Simulation summary

[optB88-vdW//r2SCAN+rVV10] non-crystalline Si₃N₄ with 4.3 surface NH₂ and 4.3 surface NH per square nanometer, benzotriazole adsorbed, surface cell area 1.16 nm² (remark: not checked against measurements; one patch of a glass that a learned potential made; the slab has a lower form): ΔE_ads for the molecularly adsorbed state (negative = stable) = -1.20 eV
[optB88-vdW//r2SCAN+rVV10] bare Cu(111) surface, RuO4 adsorbed on a full inhibitor layer of CF3COOH (bound by CF3COOH → C2O2F3* + ½ H2; 6.1 per nm²), surface cell area 1.48 nm² (remark: not checked against measurements; it binds more strongly between the inhibitors): ΔE_ads for the molecularly adsorbed state (negative = stable) = -0.34 eV
[r2SCAN+rVV10] a-SiO₂ (4.1 OH/nm²), trimethylaluminium adsorbed on a full inhibitor layer of bis(dimethylamino)dimethylsilane (bound by SiMe2(NMe2)2 + H* → SiC4H12N* + C2H7N; 2.1 per nm²), surface cell area 1.45 nm² (remark: not checked against measurements; one patch of a glass that a learned potential made; the slab has a lower form): ΔE_ads for the molecularly adsorbed state (negative = stable) = -1.29 eV
[rev-vdW-DF2//r2SCAN+rVV10] bare W(110) surface, Mo(C6H6)2 adsorbed on a full inhibitor layer of acetylacetone (enol) (bound by Hacac → C5H7O2* + ½ H2; 2.7 per nm²), surface cell area 1.48 nm² (remark: not checked against measurements; a structure isn't fully relaxed): ΔE_ads for the molecularly adsorbed state (negative = stable) = -0.55 eV
[HSE06-D3(BJ)//r2SCAN+rVV10] amorphous Al2O3 with 7.2 OH per nm², HfCl4 adsorbed on a full inhibitor layer of (dimethylamino)trimethylsilane (bound by SiMe3(NMe2) + H* → SiC3H9* + C2H7N; 2.7 per nm²), 1.11 nm² cell (remark: not checked against measurements; one patch of a glass that a learned potential made; the slab has a lower form): ΔE_ads for the molecularly adsorbed state (negative = stable) = -0.93 eV
[r2SCAN+rVV10] bare Ru(0001) surface, tricarbonyl(trimethylenemethane)ruthenium adsorbed on a full inhibitor layer of acetic acid (bound by AcOH → C2H3O2* + ½ H2; 7.6 per nm²), surface cell area 1.57 nm² (remark: not checked against measurements): ΔE_ads for the molecularly adsorbed state (negative = stable) = -0.39 eV
[rev-vdW-DF2//r2SCAN+rVV10] bare Mo(110) surface, MoO2Cl2 adsorbed on a full inhibitor layer of diethyl sulfide (bound by Et2S → C2H5S* + C2H5*; 2.6 per nm²), less one molecule per cell,, surface cell area 1.54 nm² (remark: not checked against measurements; the reference layer relaxed to a lower form): ΔE_ads for the molecularly adsorbed state (negative = stable) = -4.07 eV
[HSE06-D3(BJ)//r2SCAN+rVV10] a-HfO₂ (6.7 OH/nm²), WCl5 adsorbed, surface cell area 1.19 nm² (remark: not checked against measurements; includes a rearrangement of the surface; one patch of a glass that a learned potential made): ΔE_ads for the molecularly adsorbed state (negative = stable) = -3.24 eV
[optB88-vdW//r2SCAN+rVV10] clean TiN(100) surface, bis(ethylcyclopentadienyl)ruthenium adsorbed on a full inhibitor layer of benzotriazole (bound by benzotriazole → C6H4N3* + ½ H2; 5.0 per nm²), surface cell area 1.78 nm² (remark: not checked against measurements): ΔE_ads for the molecularly adsorbed state (negative = stable) = -0.89 eV